r²SCAN run on Ag2CdSiS4 (Pmn21) finished: bulk modulus = 61 GPa
r²SCAN run on pyrite-type osmium disulfide finished: bulk modulus = 208 GPa
r²SCAN run on Zr2Zn2Al (P4/mbm) finished: bulk modulus = 116 GPa
r²SCAN run on Mg5Ta3N8 (R-3m) finished: bulk modulus = 212 GPa
r²SCAN run on Ti3O2 (R-3c) finished: bulk modulus = 216 GPa
r²SCAN+rVV10 run on TeCl (C2/m) finished: bulk modulus = 19 GPa
r²SCAN run on Sc3Ni6Ge2 (Im-3m) finished: bulk modulus = 138 GPa
r²SCAN run on Mn5Si3-type Zr5Si3 finished: bulk modulus = 133 GPa